First-principles data

| formula | system | theory | remark | result |
|---|---|---|---|---|
| pristine TiN(100) | MoO2Cl2 adsorbed on a full inhibitor layer of pyrrole (bound by pyrrole → C4H4N* + ½ H2; 3.9 per nm²), less one molecule per cell,, cell footprint 1.78 nm² | optB88-vdW//r2SCAN+rVV10 | not checked against measurements | molecular adsorption energy (negative if bound) -3.32 eV |
| aminated monoclinic HfO2(001), with 3.8 bridging NH2 and 3.8 bridging OH per nm² | reaction O-H* + MoO2Cl2 → O-MoO2Cl* + HCl at a full inhibitor layer of aniline (bound by aniline + NH2* → C6H6N* + NH3; 3.8 per nm²), 1.06 nm² cell, gas at 10 Pa | transition-state theory on rev-vdW-DF2//r2SCAN+rVV10 | not checked against measurements; from a constrained structure, not a true saddle; other bonds change too; the slab has a lower form; with estimated vibrations | log10 of the net rate per site in s⁻¹, ignoring competing reactions (250 °C) -14.6; log10 of the net rate per site in s⁻¹, ignoring competing reactions (400 °C) -11.5; log10 of the net rate per site in s⁻¹, ignoring competing reactions (550 °C) -9.5 |
| bare Mo(110) | reaction C2H5S* → C2H5* + S* at a full inhibitor layer of diethyl sulfide (bound by Et2S → C2H5S* + C2H5*; 2.6 per nm²), 1.54 nm² cell | transition-state theory on r2SCAN+rVV10 | this method missed its lab check on layers' densities and losses; other bonds change too; the products may lie far above their lowest places; the reference surface relaxed to a lower form; with estimated vibrations | log10 of the reverse rate constant in s⁻¹ (250 °C) 2.7 |
| methylated amorphous SiO$_2$ with 2.8 × 10¹⁴ Si-CH$_3$/cm² and 1.4 × 10¹⁴ OH/cm² (SiOCH model) | dicobalt hexacarbonyl tert-butylacetylene adsorbed, cell footprint 1.45 nm² | transition-state theory on ωB97M-V//r2SCAN+rVV10 | not checked against measurements; its electronic state is in doubt; one patch of a glass that a learned potential made; the slab may have a lower form | Arrhenius activation energy of molecular desorption (250 °C) 0.71 eV; log10 of the rate constant of molecular desorption in s⁻¹ (150 °C) 10.1; log10 of the rate constant of molecular desorption in s⁻¹ (250 °C) 11.7; log10 of the rate constant of molecular desorption in s⁻¹ (350 °C) 12.8 |
| clean (110) surface of tungsten | reaction HfCl4 → HfCl3* + Cl* at a full inhibitor layer of (tert-butyl)(dimethylamino)dimethylsilane (bound by SiMe2(tBu)(NMe2) → SiC8H20N* + ½ H2; 2.0 per nm²), cell footprint 1.48 nm² | optB88-vdW//r2SCAN+rVV10 | not checked against measurements; from a constrained structure, not a true saddle; the inhibitors move aside, over an unknown barrier; the top may be a constrained point on the way into the layer | transition-state energy (relative to the separated reactants) 0.97 eV; shift of the transition-state energy by the inhibitor (inhibited less uninhibited surface, each at its best site) 3.42 eV |
| clean (111) surface of copper | reaction [C2H2N3]* + Ru(tmm)(CO)3 → [C2H2N3]Ru(tmm)(CO)2* + CO (Ru(tmm)(CO)3 = tricarbonyl(trimethylenemethane)ruthenium) at a full inhibitor layer of 1,2,4-triazole (bound by triazole → C2H2N3* + ½ H2; 5.4 per nm²), 1.48 nm² supercell, gas pressure 10 Pa | transition-state theory on r2SCAN+rVV10 | not checked against measurements; with estimated vibrations | Arrhenius activation energy of desorption of the gaseous product (250 °C) 0.31 eV; log10 of the prefactor of desorption of the gaseous product in s⁻¹ (250 °C) 14.5; log10 of the rate constant of desorption of the gaseous product in s⁻¹ (250 °C) 11.5 |
| clean (0001) surface of ruthenium | bis(ethylcyclopentadienyl)ruthenium adsorbed on a full inhibitor layer of chlorotrimethylsilane (bound by SiMe3Cl → SiC3H8Cl* + ½ H2; 2.5 per nm²), cell footprint 1.57 nm² | rev-vdW-DF2//r2SCAN+rVV10 | not checked against measurements | molecular adsorption energy (negative if bound) -0.58 eV |